Compound; Symmetry; Case; experiment; Theory; Remark; Result
Zn6Sb3AsO12; Pc; -; -; DFT (PBEsol); -; "mean distance from As to its 3 nearest neighbours 1.796 Å; mean distance from Sb to its 3 nearest neighbours 1.969 Å"
cubic Rb3Bi; Fm-3m; (110) surface, 15.8 Å film; -; SevenNet-0 (machine-learned potential); -; surface energy 0.05 J/m²
Ti3SnC; P4/mbm; -; -; r2SCAN+SOC; -; formation energy -0.68 eV per atom
TaMoS3Te; P2/m; In incorporated on the Mo sublattice, site fraction 1/4; -; r2SCAN+D3(BJ); -; density of states within about 0.4 eV of the Fermi level 0.419 states/eV per atom
TiRh5Ga4; P4/mmm; (101) surface, 11.5 Å film; -; DFT (r2SCAN); -; surface energy 2.15 J/m²
SrAgZnSi2; I-4m2; (100) surface plane, 8.5 Å slab; -; DFT (r2SCAN); -; work function 3.60 eV
4Hb-TaS2; -; Ni incorporated on the Ta sublattice (site 1 of 2), with 8.33% nickel; -; rVV10; -; "density of states within about 0.4 eV of the Fermi level 0.512 states/eV per atom; spin polarisation near the Fermi level 7.98 %; largest spin moment on one atom 1.006 μB"
CoPd3; P4/mmm; -; CoPd3 (phase not stated): ordered moment 1.92 μB (for Co, neutron diffraction); hybrid DFT (HSE06); -; "density of states within about 0.4 eV of the Fermi level 0.322 states/eV per atom; spin polarisation near the Fermi level -25.40 %; largest spin moment on one atom 2.442 μB"
Y2TiPd9; P4/mmm; neutral Y vacancy, periodic cell with 24 atoms; -; DFT (r2SCAN); -; density of states within about 0.4 eV of the Fermi level 0.662 states/eV per atom
Y4Ni2InSn4; P-1; neutral Sn vacancy (3-fold site), periodic cell with 33 atoms; -; DFT (r2SCAN); -; "mean outward shift of the defect site's first shell of neighbours -0.471 Å; largest shift of a host atom 0.928 Å"
TiMnIrZn; F-43m; (110) surface plane, 6.3 Å slab; -; DFT (r2SCAN); doubtful; surface energy 1.87 J/m²
Co3In2O8; C2/m; -; -; DFT (PBEsol); -; formation energy -1.29 eV per atom